## TiHf6Zr2 (Amm2)
AM05 results
N(E) within ~0.4 eV of EF: 0.988 states/eV per atom
excess enthalpy over a mechanical mixture of P6/mmm TiZr8 and P6/mmm TiHf8: -11.09 meV/atom

## ordered Cd0.8Hg0.2S0.2Se0.8 (100) (Imm2), 8.6 Å film
HSE results
theoretical bandgap energy: 2.00 eV

## Ba3Sc2Bi4 (C2/m), (010) surface, 9.9 Å film
HSE results
E_vac − E_VBM: 3.78 eV

## ScTi2Ga4 (I4/mmm), neutral Ga monovacancy, 28-atom cell, from the pure elements
r²SCAN results
E_f: 2.31 eV

## Ga4B3P7 (Cm), neutral P vacancy (site 5 of 7), 42-atom cell
LDA results
remark: doubtful: the moment doesn't fit the electron count, so bands are partly filled on this k-mesh
net spin magnetisation per cell: 0.762 Bohr magnetons
largest single-site spin moment (m_max): 0.095 Bohr magnetons

## Co4Cu (10-11) (R-3m), 4.2 Å film
r²SCAN results
total magnetic moment per atom: 1.52 μ_B/atom

## Ga2SiSe (I-42d), (110) surface, 4.0 Å film
HSE results
electron affinity χ: 3.70 eV

## Hf2VN3 (P-3m1), (10-10) surface, 8.1 Å film
r²SCAN results
remark: doubtful
N(E) within ~0.2 eV of EF: 0.454 states/eV per atom

## MoFeRhNi (100) (I-4m2), 3.6 Å film
r²SCAN results
remark: doubtful
N(E) within ~0.2 eV of EF: 1.011 states/eV per atom
near-EF spin polarization: -24.73 %
largest single-site spin moment (m_max): 2.943 Bohr magnetons

## TiIrSi (P31m), neutral Ti antisite on the Ir site, 27-atom cell
r²SCAN results
remark: doubtful: the average over energy may be far from the value at the Fermi level itself, and can even change the other way
N(E) within ~0.4 eV of EF: 0.548 states/eV per atom

## SnZnO2 (001) (P-1), 13.3 Å film
HLE16 results
E_vac − E_VBM: 6.53 eV

## D022 TiAl3, Mn dopant on an Al site (site 1 of 2), 1 in 27
PET-OMat-S (machine-learned potential) results
substitution energy E_sub: 1.04 eV

## B1 CrN, Ru dopant on a Cr site, 1 in 16
r²SCAN results
remark: not the ground state
length of lattice vector a: 4.187 Å
average distance from the dopant site to its 6 nearest neighbors: 2.137 Å
change in average atomic volume: 0.349 %

## HgP2 (11-20) (Cm), 6.7 Å film
r²SCAN+SOC results
E_vac − EF: 4.86 eV

## Pb3Cd4S5Se2 (P1), Al dopant on a Pb site (site 3 of 3), 1 in 6
GGA-PBEsol results
substitution energy E_sub: -0.08 eV

## Gd2Ge2O7 (C2/m), neutral O monovacancy (site 3 of 3), 33-atom cell
r²SCAN results
net spin magnetisation per cell: 42 Bohr magnetons
largest single-site spin moment (m_max): 6.752 Bohr magnetons

## Cu2CdGeTe4 (I-42m), Ag substituting for Cu, 1 in 8
r²SCAN results
substitution energy E_sub: 0.14 eV

## NbNi2Al3 (P4/mmm), neutral Nb monovacancy, 24-atom cell, from the pure elements
r²SCAN results
E_f: 2.04 eV

## LaPdCuZn (R3m)
GGA-PBEsol results
N(E) within ~0.4 eV of EF: 0.591 states/eV per atom

## CdPo (110) (F-43m), 11.8 Å film
TASK results
electron affinity χ: 3.64 eV

## cubic HfV2O7 (Pa-3), Ge dopant on a vanadium site, 1 in 8
HSE results
theoretical width of the largest electronic gap close to EF: 3.100 eV
theoretical E_LUMO − E_HOMO: 1.067 eV
net spin magnetisation per cell: 1 Bohr magnetons
largest single-site spin moment (m_max): 0.342 Bohr magnetons

## Ag2CdSiS4 (Pmn21), Bi dopant on a Cd site, 1 in 4
r²SCAN results
substitution energy E_sub: 2.08 eV

## Au3Ag2In (P2/m), (001) surface, 12.8 Å film
optB88-vdW results
remark: doubtful: the k-mesh, or the interpolation on it, may be too coarse
E_vac − EF: 4.74 eV

## RbSrSb (P4/nmm)
LDA results
remark: doubtful: it includes the strain energy of another functional's geometry
formation energy from the elements: -0.78 eV atom⁻¹